First-principles data

OH-terminated α-cristobalite SiO₂(101) with 4.9 single Si-OH groups per nm², band of the bend of OH bonded to Si (mixed with the Si-O stretch of OH bonded to Si; motion of the slab's own bonds; the higher in wavenumber of 2 such; one mode per cell) at the reacting site before the step O-HfCl3* + Me2NNH2 → O-HfCl2(NHNMe2)* + HCl (earlier: HfCl4 binds at O-H and loses Cl as HCl), 1.6 nm² cell by GGA-PBEsol (remark: such values missed their lab check in r2SCAN+rVV10) -> harmonic wavenumber 968 cm-1
rutile TiO₂ [P4₂/mnm, no. 136], Ir(Ti) defect, net spin 2 μB at charge +3 and 3 μB at charge +2 by HSE (remark: the spin is unsure; depends on the cell's size; the host itself traps this carrier about as well) -> transition level above valence band (+3/+2) 0.41 eV, transition level below conduction band (+3/+2) 3.01 eV
single Pd dopant replacing a host atom 4.7 Å under the Al(111) surface by r²SCAN+rVV10 on rescaled rev-vdW-DF2 geometries (remark: the same calculation in rev-vdW-DF2 missed its lab check on pure metals) -> substitution energy (Pd taken from solid Pd, Al returned to solid Al) -1.44 eV
zincblende SiC, Co(Si) defect, net spin 3 μB at charge 0 and 4 μB at charge -1, in a metastable form at charge 0 by DD-r²SCAN + one-dimensional multiphonon theory with HSE06 coupling (remark: the spin is unsure; from an extrapolated curve; other routes probably dominate; such values missed their lab check badly, and real capture can be far faster) -> direct multiphonon capture cross-section at 300 K (hole capture at charge -1) 1.8e-17 cm²
monoclinic ZrO₂ [P2₁/c, no. 14], Y(Zr)-Cl(O) complex, charge +1, spin 1/2, on the O site with 3 Zr at a mean 2.09 Å, about C1 symmetry, nucleus: O with 4 Zr at 2.17 to 2.28 Å, 2.82 Å from the atom with the most spin by DD-PBE0 on HSE06 geometries (remark: this charge is never the stable one) -> isotropic ¹⁷O hyperfine coupling a -4.39 MHz, axial ¹⁷O hyperfine coupling b (A∥ = a + 2b) -4.17 MHz, quadrupole coupling eQVzz/h of ¹⁷O -0.94 MHz, net spin on the atom (in its Voronoi cell) 0.022 electrons
interstitially incorporated Ge in amorphous Zr₂Al₂O₇, charge +1, Fermi level at mid-gap, mean over cells' lowest sites by HSE06 on r²SCAN geometries (remark: not checked against measurements; a learned potential made the glass; charge or spin leaves the guest in some cells) -> solution energy (against a free Ge atom) -1.50 eV
CO on AlN(101̄0) where each outermost Al holds one OH and each outermost N holds one H, coverage 1.08 per nm², intact by RPBE-D3//r²SCAN+rVV10 (remark: not checked against measurements; the surface is metastable, as it has a lower form) -> adsorption energy (negative if bound) -0.19 eV
non-crystalline GeS₂, reaction S-S + NH3 → S-NH2 + H-S of one molecule with one S-S bond, mean over 3 typical bonds by rev-vdW-DF2 on r²SCAN+rVV10 geometries (remark: the same calculation in r2SCAN+rVV10 missed its lab check on reaction energies; a learned potential made the glass; many such bonds gave no path; at some sites it includes a lasting rearrangement of the glass) -> reaction energy (from the free gas and the empty glass, negative if favourable) 0.38 eV